First-principles data

In2Ga2N3As [Pmm2] by HSE06 => E_form 0.0 eV atom⁻¹
ordered Ga₀.₅Al₀.₂₅In₀.₂₅P [Cm] by PBEsol => E_form -0.2 eV atom⁻¹